1. MoPt2-type VNi2, +1.6% (010) biaxial strain: r²SCAN density of states within about 0.2 eV of the Fermi energy 0.838 states/eV per atom, average electron speed at the Fermi level 3.418 10⁵ m/s, E_strained − E_unstrained 3.233 meV/atom, mean in-plane stress σ_∥ (positive = tensile) 2.798 GPa
2. AgIn2AsS2 (I-4m2): PET-MAD-S 1.6 (machine-learned potential) elastic modulus C44 17.01 GPa, isotropic Poisson ratio (VRH) 0.373, speed of sound (longitudinal, polycrystalline) 3.808 km/s, transverse sound velocity v_t of the polycrystalline aggregate 1.713 km/s, elastic Debye temperature θ_D 194.5 K
3. K2CaMgF6 (potassium calcium magnesium fluoride) (Fm-3m): GGA-PBEsol average electron effective mass 0.53 m₀
4. SrY2P (strontium yttrium phosphide) (R-3m): GGA-PBEsol frequency of the lowest Γ-point optical mode (negative values denote imaginary frequencies) 30.16 cm^-1, phonon-limited basal-plane resistivity at room temperature 49.46 micro-ohm cm, phonon contribution to the c-axis resistivity at room temperature 106.6 micro-ohm cm, total EPC strength λ 0.318, 300 K electron mean free path 4.205 nm
5. intermetallic CoCu2In2 (P3m1): WC density of states within about 0.2 eV of the Fermi energy 0.732 states/eV per atom, spin polarization near E_F -37.94 %, highest spin magnetic moment among all atomic sites 0.755 μ_B
6. RbSrIrH6 (rubidium strontium iridium hydride) (F-43m): DFT-LDA G_VRH 17.50 GPa, Hill-averaged Young's modulus 45.94 GPa, elastic modulus C11 68.31 GPa, elastic modulus C12 27.08 GPa, elastic modulus C44 15.69 GPa
7. BaBi2O4 (barium bismuth oxide) (C2/m), -1.2% (100) biaxial strain: PET-OMAD-S+D3(BJ) (machine-learned potential) mean atomic volume 17.3 A^3/atom
8. CoNiCu10 (C2/m): GGA-PBEsol ΔE_mix vs. C2/m NiCu5 and C2/m CoCu5 0.353 meV/atom, isotropic Poisson ratio (VRH) 0.333, speed of sound (longitudinal, polycrystalline) 5.332 km/s, transverse sound velocity v_t of the polycrystalline aggregate 2.667 km/s, elastic Debye temperature θ_D 398.9 K
9. Rh2CdCu3 (Cmmm): DFT-LDA formation energy from the elements 0.08 eV atom⁻¹
10. Ag2InSnSb2 (silver indium tin antimonide) (R3m): GGA-PBEsol (remark: without LO-TO splitting) top zone-centre optical mode 135 cm^-1
11. Sr2CuInO3S (P4/nmm), -0.8% biaxial strain in the (001) plane: r²SCAN mean atomic volume 16.1 A^3/atom
12. Rb2AlF6 (P-3m1): SevenNet-l3i5 (machine-learned potential) G_VRH 10.27 GPa, Hill-averaged Young's modulus 26.95 GPa, elastic modulus C11 43.62 GPa, elastic modulus C12 17.58 GPa, elastic modulus C13 14.58 GPa, elastic modulus C33 36.07 GPa
13. Cu2In2S3Te (C2), under +3.6% shear between [100] and [010]: r²SCAN average distance from each atom to its closest neighbor 2.394 Å, minimum first-shell coordination distance d_min of Cu 2.309 Å, longest Cu–neighbour distance in the first coordination sphere 2.602 Å
14. Zn3Se2Te (Imm2), -1.5% (001) biaxial strain: r²SCAN theoretical band gap 1.56 eV
15. TaZr3C4 (tantalum zirconium carbide) (Pm-3m), in the unit cell of TaTi3C4: r²SCAN electron-phonon resistivity at 300 K 9.4 micro-ohm cm
16. Zn3S2Te (R3m): GGA-PBEsol frequency of the lowest Γ-point optical mode (negative values denote imaginary frequencies) 43.50 cm^-1, average lattice thermal conductivity at room temperature 10.46 W m-1 K-1, phonon thermal conductivity perpendicular to the c-axis at room temperature 11.50 W m-1 K-1, lattice contribution to the c-axis thermal conductivity at room temperature 8.380 W m-1 K-1, lattice thermal conductivity (κ_xx + κ_yy + κ_zz)/3 at room temperature with one isotope per element 10.93 W m-1 K-1